Simulation summary

* Si–Ge bond cleavage in SiH(GeH3)(OH)-GeH3 (a cluster model of SiGe) by HF2⁻ in aqueous solution, 3 extra explicit H2O, [etchant] = 1 M, associative alternative to the lowest pathway found: ωB97M-V/C-PCM//B3LYP-D4 (remark: this method missed its lab check; ωB97M-V's barriers for Ge and SiGe are far above those from measured etch rates) Gibbs free energy barrier at 25 °C (largest rise from the reactants or any preceding minimum) 65.9 kJ mol⁻¹
* wet-etch step in which aqueous HCl breaks the Ge-O bond of GeH(GeH3)2-OH (a cluster representing germanium), 3 more waters included explicitly, 1 mol dm⁻³ etchant with its components already associated, proceeds associatively, not by the lowest path found: LC-ωPBE-D3(BJ)/SMD//B3LYP-D4 (remark: this method missed its lab check; rough, as a constrained structure stands in for a saddle) Gibbs free energy barrier at 25 °C (largest rise from the reactants or any preceding minimum) 27.4 kJ mol⁻¹